Computed values

DFT (LDA) predicts that Co<sub>4</sub>Ca<sub>2</sub>B<sub>4</sub>ON [#65] (-2.4% uniaxial strain along [100]) has a density of states N(E) averaged over approximately E<sub>F</sub> ± 0.4 eV of 0.517 states/eV per atom.
DFT-PBEsol gives InSc<sub>2</sub>Te<sub>2</sub>S<sub>2</sub> [#12] a density of states N(E) averaged over approximately E<sub>F</sub> ± 0.4 eV of 0.334 states/eV per atom and a largest normal-mode wavenumber at the simulation cell's Brillouin-zone center of 312.1 cm^-1.
DFT-HSE06 gives Zn<sub>5</sub>Zr [#10] a density of states N(E) averaged over approximately E<sub>F</sub> ± 0.4 eV of 0.323 states/eV per atom and a largest normal-mode wavenumber at the simulation cell's Brillouin-zone center of 224.2 cm^-1.
DFT (LDA) gives α-diplatinum silicide a density of states N(E) averaged over approximately E<sub>F</sub> ± 0.4 eV of 0.272 states/eV per atom.
TM predicts that Al<sub>2</sub>V<sub>3</sub>Nb<sub>3</sub> [#107] (remark: doubtful: the cell isn't fully relaxed) has a density of states N(E) averaged over approximately E<sub>F</sub> ± 0.4 eV of 0.808 states/eV per atom and an E<sub>mix</sub> (ref. V<sub>3</sub>Al and Nb<sub>3</sub>Al, both P4/mmm) of 44.88 meV atom⁻¹.
DFT-r2SCAN predicts that PdNi<sub>2</sub>Ir<sub>3</sub>Sc<sub>6</sub> [#65] has a density of states N(E) averaged over approximately E<sub>F</sub> ± 0.4 eV of 0.503 states/eV per atom, a largest normal-mode wavenumber at the simulation cell's Brillouin-zone center of 327.4 cm^-1 and an E<sub>mix</sub> (ref. Sc<sub>2</sub>IrPd and Sc<sub>2</sub>IrNi, both P4/mmm) of 6.768 meV atom⁻¹.
HISS predicts that AlNb<sub>3</sub>CN [#164] has a density of states N(E) averaged over approximately E<sub>F</sub> ± 0.4 eV of 0.321 states/eV per atom.
DFT-r2SCAN gives SnTi<sub>3</sub> [#221] a density of states N(E) averaged over approximately E<sub>F</sub> ± 0.4 eV of 1.350 states/eV per atom.
DFT-r2SCAN predicts that BaCa3Ag2 [P4mm] has a density of states N(E) averaged over approximately E<sub>F</sub> ± 0.4 eV of 0.838 states/eV per atom and a largest normal-mode wavenumber at the simulation cell's Brillouin-zone center of 176.2 cm^-1.
DFT-r2SCAN predicts that AuCoCaGe<sub>2</sub> [#22] has a density of states N(E) averaged over approximately E<sub>F</sub> ± 0.4 eV of 0.418 states/eV per atom, a spin polarization around the Fermi energy of -13.11 % and a largest local spin magnetic moment μ<sub>spin</sub> of 1.660 μB.
DFT-PBEsol gives V3Cr2W7 [Immm] (+2.4% biaxial strain in the (100) plane) a density of states N(E) averaged over approximately E<sub>F</sub> ± 0.4 eV of 0.541 states/eV per atom, a strain-induced change in total energy of 21.71 meV atom⁻¹ and an average in-plane stress (σ<sub>xx</sub> + σ<sub>yy</sub>)/2 (tensile > 0) of 9.598 GPa.
DFT-PBEsol predicts that GeP<sub>2</sub> (germanium diphosphide) [#205] has a density of states N(E) averaged over approximately E<sub>F</sub> ± 0.4 eV of 0.250 states/eV per atom.
r2SCAN+SOC gives Al2CTe [P-4m2] a density of states N(E) averaged over approximately E<sub>F</sub> ± 0.4 eV of 0.165 states/eV per atom.
v2-sregTM gives Ni<sub>4</sub>AuPdRh<sub>2</sub>Ge<sub>4</sub> [#107] (+0.8% biaxial strain in the (001) plane) a density of states N(E) averaged over approximately E<sub>F</sub> ± 0.4 eV of 0.330 states/eV per atom.
rVV10 predicts that 1T-chromium diselenide has a density of states N(E) averaged over approximately E<sub>F</sub> ± 0.4 eV of 0.639 states/eV per atom, a spin polarization around the Fermi energy of 67.68 %, a largest normal-mode wavenumber at the simulation cell's Brillouin-zone center of 244.9 cm^-1 and a largest local spin magnetic moment μ<sub>spin</sub> of 2.520 μB.
PBEsol+SOC gives Sc<sub>4</sub>Gd [#139] a density of states N(E) averaged over approximately E<sub>F</sub> ± 0.4 eV of 1.720 states/eV per atom, a largest local spin magnetic moment μ<sub>spin</sub> of 6.869 μB and a maximum absolute local orbital moment of 0.051 μB.
DFT-r2SCAN gives TaNbN2 [P-6] (on the lattice of TaWN2) a density of states N(E) averaged over approximately E<sub>F</sub> ± 0.4 eV of 0.143 states/eV per atom.
optB88-vdW predicts that Fe<sub>6</sub>Ta<sub>3</sub>ZrHf<sub>2</sub> [#65] has a density of states N(E) averaged over approximately E<sub>F</sub> ± 0.4 eV of 0.761 states/eV per atom, a spin polarization around the Fermi energy of 50.69 % and a largest local spin magnetic moment μ<sub>spin</sub> of 0.742 μB.
HISS gives Al<sub>4</sub>ZnNi [#141] a density of states N(E) averaged over approximately E<sub>F</sub> ± 0.4 eV of 0.245 states/eV per atom.
r2SCAN+rVV10 predicts that Cd<sub>3</sub>ZnIr<sub>2</sub>Sr<sub>2</sub> [#6] has a density of states N(E) averaged over approximately E<sub>F</sub> ± 0.4 eV of 0.466 states/eV per atom and an E<sub>mix</sub> (ref. SrIrZn<sub>2</sub> and SrIrCd<sub>2</sub>, both R3m) of 0.149 meV atom⁻¹.
DFT-PBEsol gives Ti<sub>4</sub>Zr<sub>4</sub>Si<sub>3</sub>Ge [#107] a density of states N(E) averaged over approximately E<sub>F</sub> ± 0.4 eV of 0.828 states/eV per atom, a largest normal-mode wavenumber at the simulation cell's Brillouin-zone center of 354.4 cm^-1 and an E<sub>mix</sub> (ref. ZrTiSi and ZrTiGe, both P4/nmm) of 0.114 meV atom⁻¹.
OFR2 gives AuTa [#65] a density of states N(E) averaged over approximately E<sub>F</sub> ± 0.4 eV of 0.729 states/eV per atom.
r2SCAN+SOC predicts that Zr2Au [C2/m] has a density of states N(E) averaged over approximately E<sub>F</sub> ± 0.4 eV of 0.611 states/eV per atom.
DFT-r2SCAN predicts that Ga<sub>2</sub>Y<sub>3</sub>Mg [#123] has a density of states N(E) averaged over approximately E<sub>F</sub> ± 0.4 eV of 0.595 states/eV per atom.
vdW-DF-C09 gives SnNi<sub>5</sub> [#65] a density of states N(E) averaged over approximately E<sub>F</sub> ± 0.4 eV of 1.476 states/eV per atom.
PBEsol+SOC predicts that NiCu<sub>5</sub>Pt<sub>2</sub> [#139] has a density of states N(E) averaged over approximately E<sub>F</sub> ± 0.4 eV of 0.870 states/eV per atom.
optPBE-vdW gives Sn2Se2S [Pm] a density of states N(E) averaged over approximately E<sub>F</sub> ± 0.4 eV of 0.471 states/eV per atom and an E<sub>mix</sub> (ref. Sn<sub>2</sub>Se<sub>3</sub> and Sn<sub>2</sub>S<sub>3</sub>, both R-3m) of 3.895 meV atom⁻¹.
DFT-r2SCAN gives Sn<sub>4</sub>SiGe<sub>5</sub> [#44] a density of states N(E) averaged over approximately E<sub>F</sub> ± 0.4 eV of 0.073 states/eV per atom, a largest normal-mode wavenumber at the simulation cell's Brillouin-zone center of 357.2 cm^-1 and an E<sub>mix</sub> (ref. Sn<sub>2</sub>Si<sub>3</sub> and Sn<sub>2</sub>Ge<sub>3</sub>, both Imm2) of -0.297 meV atom⁻¹.
vdW-DF2 predicts that Ti<sub>2</sub>TaN<sub>3</sub> [#157] has a density of states N(E) averaged over approximately E<sub>F</sub> ± 0.4 eV of 0.769 states/eV per atom.
DFT (LDA) gives Hf3ZrNb2N6 [P-6m2] a density of states N(E) averaged over approximately E<sub>F</sub> ± 0.4 eV of 0.342 states/eV per atom.
DFT-r2SCAN predicts that Pb<sub>3</sub>Si<sub>11</sub> [#119] has a density of states N(E) averaged over approximately E<sub>F</sub> ± 0.4 eV of 0.095 states/eV per atom.
r2SCAN+rVV10 gives FeNiAs [P-62m] (remark: not the ground state) a density of states N(E) averaged over approximately E<sub>F</sub> ± 0.4 eV of 0.609 states/eV per atom, a spin polarization around the Fermi energy of -28.65 % and a largest local spin magnetic moment μ<sub>spin</sub> of 2.862 μB.